At the HSE06 level, the (110) surface of La2AuP2O (C2/m) (4.0 Å film) (remark: doubtful: it includes the strain energy of another functional's geometry) shows a surface energy σ of 0.8 J m-2.
At the HSE12s level, Ba1 In3 Sr2(101) surface (P4/mmm, #123) (7.7 Å film) (remark: doubtful: it includes the strain energy of another functional's geometry) shows a surface energy σ of 0.6 J m-2.
At the BEEF-vdW level, Co4 Ir3(11-20) surface (R3m, #160) (6.6 Å film) (remark: doubtful: it includes the strain energy of another functional's geometry) shows a surface energy σ of 2.5 J m-2.
According to r²SCAN, In1 Pd2(110) surface (C2/m, #12) (14.7 Å film) has a surface energy σ of 1.5 J m-2.
According to r²SCAN, Co1 Rh1 Si2 Sr1(100) surface (I-4m2, #119) (4.0 Å film) has a surface energy σ of 1.6 J m-2.
According to r²SCAN+SOC, the (110) surface of UAs (Pm-3m) (7.3 Å film) (remark: doubtful: it includes the strain energy of another functional's geometry) has a surface energy σ of 0.9 J m-2.
At the LDA level, the (001) surface of InAl8 (I4/mmm) (8.0 Å film) (remark: doubtful: it includes the strain energy of another functional's geometry) shows a surface energy σ of 1.0 J m-2.
According to rev-vdW-DF2, Al5 As2 Sb3(010) surface (Cm, #8) (4.2 Å film) (remark: doubtful: it includes the strain energy of another functional's geometry) has a surface energy σ of 0.6 J m-2.
According to PBEsol, As1 Bi1 Na6(11-20) surface (P-6m2, #187) (13.1 Å film) has a surface energy σ of 0.4 J m-2.
At the r²SCAN level, the (11-20) surface of RbLaS2 (R-3m) (4.3 Å film) shows a surface energy σ of 0.5 J m-2.
According to r²SCAN, Pd4 V1 W1(110) surface (P4/mmm, #123) (3.9 Å film) has a surface energy σ of 2.1 J m-2.
According to SevenNet-l3i5 (machine-learned potential), Au1 Ba1 Bi1 Pt1 Sb1(010) surface (P21/m, #11) (4.8 Å film) has a surface energy σ of 0.3 J m-2.
At the PBEsol level, N5 Sn2 Ti3(100) surface (C2/m, #12) (10.0 Å film) shows a surface energy σ of -0.4 J m-2.
At the HSE06 level, Ba2 Ca1 O6 Ru1(110) surface (Fm-3m, #225) (11.7 Å film) (remark: not the ground state; doubtful: it includes the strain energy of another functional's geometry) shows a surface energy σ of 0.7 J m-2.
At the HISS level, Ag1 Pd1 Zn2(110) surface (Fm-3m, #225) (8.7 Å film) (remark: doubtful: it includes the strain energy of another functional's geometry) shows a surface energy σ of 1.1 J m-2.
At the PET-OMat-S (machine-learned potential) level, Al5 Ga4 Zn1(110) surface (P2/m, #10) (6.1 Å film) shows a surface energy σ of 0.6 J m-2.